Computed values

Task: estimate the r2SCAN meta-GGA result for Fe substituting for Co (next to 9 Co and 3 Cu) in Co4Ag5Cu3 (P3m1) (25% Fe).
Answer: DOS within ~0.4 eV of EF 0.578 states/eV per atom, spin polarisation of the electronic states near the Fermi level -54.13 %, net spin magnetization integrated over the cell 8.756 Bohr magnetons and highest spin magnetic moment among all atomic sites 2.977 Bohr magnetons

Task: estimate the r²SCAN+SOC result for a neutral Si monovacancy (VSi) (site 1 of 3) in ordered Ge0.75Si0.25 (P3, no. 143) (germanium-rich, 72 atoms/cell) (remark: doubtful: it includes the strain energy of another functional's geometry).
Answer: E_form 2.78 eV

Task: estimate the r²SCAN+D3(BJ)-ATM result for a neutral Ga-on-Y antisite (GaY) in Y4PdGa12 (Im-3m, no. 229) (34-atom supercell, referenced to the pure elements) (remark: doubtful).
Answer: E_form 3.89 eV

Task: estimate the DFT-LDA result for Ti5In2Sn (I4/mmm, no. 139).
Answer: DOS within ~0.4 eV of EF 1.082 states/eV per atom

Q: What does SOGGA11 give for a neutral Cu vacancy in Mg3Y2Cu (R-3m) (24-atom cell)?
A: The DOS within ~0.4 eV of EF is 0.996 states/eV per atom.

Q: What does r²SCAN+rVV10 give for a Ni atom occupying an Au lattice site (NiAu) in HfZr2PtAu2Al3 (Amm2, no. 38) (1-in-8 replacement)?
A: The substitution energy is 0.30 eV.

Task: estimate the TPSS result for Y2NBr3 (C2/m) (remark: doubtful: it includes the strain energy of another functional's geometry).
Answer: heat of formation -1.98 eV atom⁻¹

Task: estimate the r²SCAN+rVV10 result for the (100) surface of Sr2CuCrO3S (P4/nmm) (3.9 Å film).
Answer: magnetic moment 0.38 μB per atom

Task: estimate the DFT (PBEsol) result for a neutral Zr-on-Hf antisite (ZrHf) in HfZrTi2Si8 (Pmm2, no. 25) (48-atom supercell, referenced to the pure elements).
Answer: E_form -0.27 eV

Q: What does vdW-DF-cx give for an Ag atom occupying a Mg lattice site (AgMg) in MgZrSb2 (P-3m1, no. 164) (1-in-9 replacement) (remark: doubtful: it includes the strain energy of another functional's geometry)?
A: The substitution energy is 0.98 eV.

Task: estimate the vdW-DF-cx result for a neutral O monovacancy (VO) (next to 1 Li and 2 Ti) in LiScTi2O6 (Pmc2_1, no. 26) (cell size N_atoms = 40).
Answer: calculated maximum bandgap in the neighbourhood of the Fermi energy 2.819 eV and calculated electronic gap between occupied and empty levels 0.465 eV

Q: What does optB88-vdW give for Sc4AuSe3 (110) (P2/c, no. 13) (9.8 Å thick layer)?
A: The calculated band-gap energy is 0.00 eV.

Q: What does r2SCAN meta-GGA give for Ni8InSn2 (001) (Immm, no. 71) (10.9 Å thick layer)?
A: The calculated band-gap energy is 0.00 eV.

Task: estimate the r2SCAN meta-GGA result for a neutral Pt-on-Hf antisite (PtHf) in Mg2HfPt3 (P-3m1, no. 164) (cell size N_atoms = 36).
Answer: DOS within ~0.4 eV of EF 0.420 states/eV per atom

Task: estimate the r2SCAN meta-GGA result for a Sn atom occupying a P lattice site (SnP) (site 1 of 2) in NaP4N7 (C2/c, no. 15) (1-in-16 replacement).
Answer: net spin magnetization integrated over the cell 1 Bohr magnetons and highest spin magnetic moment among all atomic sites 0.454 Bohr magnetons

Task: estimate the r2SCAN meta-GGA result for Nb3Si2 (101) (P4/mbm, no. 127) (10.8 Å thick layer).
Answer: ⟨dNN⟩ 2.518 Å, geometric slab thickness excluding atomic radii 10.15 Å and minimum distance between any two atoms 2.380 Å

Q: What does HSE06 hybrid DFT give for Mn2Ga2Ge (10-10) (P-3m1, no. 164) (7.1 Å thick layer)?
A: The magnetic moment is 1.37 μB per atom.

Task: estimate the DFT-LDA result for ordered AlAs0.75P0.25 (Pm-3m, no. 221).
Answer: enthalpy of mixing ΔH_mix from the Fm-3m end members AlAs and AlP 13.83 meV atom⁻¹ and highest zone-center phonon frequency of the computed cell 259.7 cm^-1

Task: estimate the PET-OMAD-S+D3(BJ) (machine-learned potential) result for a neutral As monovacancy (VAs) in In3AlP2As2 (C2, no. 5) (32-atom supercell, referenced to the pure elements).
Answer: E_form 2.46 eV

Task: estimate the r²SCAN-L result for L12 TiIr3.
Answer: DOS within ~0.4 eV of EF 0.742 states/eV per atom

Task: estimate the r2SCAN meta-GGA result for the (110) surface of MgZnS2 (I-42d) (7.8 Å film).
Answer: conduction band minimum below the vacuum level 3.03 eV

Q: What does r2SCAN meta-GGA give for ordered CdS0.2Te0.8 (11-20) (R3m, no. 160) (4.5 Å thick layer)?
A: The ionization energy is 5.73 eV.

Task: estimate the DD-r²SCANH result for a Cd atom occupying an Al lattice site (CdAl) in johachidolite CaAlB3O7 (1-in-4 replacement).
Answer: calculated maximum bandgap in the neighbourhood of the Fermi energy 5.772 eV, calculated electronic gap between occupied and empty levels 2.698 eV, net spin magnetization integrated over the cell 1 Bohr magnetons and highest spin magnetic moment among all atomic sites 0.247 Bohr magnetons

Q: What does HSE06 hybrid DFT give for Ba5B4O10F2 (C2/c)?
A: The calculated maximum bandgap in the neighbourhood of the Fermi energy is 6.340 eV and the calculated electronic gap between occupied and empty levels is 6.340 eV.

Q: What does MACE-MPA-0 (machine-learned potential) give for La substituting for Ce in CeMnNi4 (F-43m) (1 in 4)?
A: The substitution energy is 0.55 eV.

Task: estimate the r2SCAN meta-GGA result for the (10-10) surface of Mn3Sn (P63/mmc) (9.3 Å film).
Answer: magnetic moment 2.93 μB per atom

Q: What does HSE06 hybrid DFT give for La2W3O12 (C2/c)?
A: The calculated maximum bandgap in the neighbourhood of the Fermi energy is 5.380 eV and the calculated electronic gap between occupied and empty levels is 5.380 eV.

Q: What does HSE06 hybrid DFT give for a neutral In monovacancy (VIn) (site 3 of 4) in ordered BaIn2.5Al1.5 (P-4m2, no. 115) (cell size N_atoms = 30)?
A: The DOS within ~0.4 eV of EF is 0.269 states/eV per atom.

Task: estimate the r2SCAN meta-GGA result for K2PdH6 (Fm-3m, no. 225).
Answer: bulk modulus K 17 GPa

Q: What does PBE0 give for M-type gadolinium orthotantalate?
A: The calculated maximum bandgap in the neighbourhood of the Fermi energy is 6.233 eV, the calculated electronic gap between occupied and empty levels is 6.233 eV and the highest spin magnetic moment among all atomic sites is 6.843 Bohr magnetons.

Task: estimate the DFT (PBEsol) result for a sheet of PbAt2 (P6_3mc, no. 186) (layer number N = 1).
Answer: ionization energy 5.87 eV

Task: estimate the DFT (PBEsol) result for PbTi2SnO6 (Amm2, no. 38).
Answer: heat of formation -2.41 eV atom⁻¹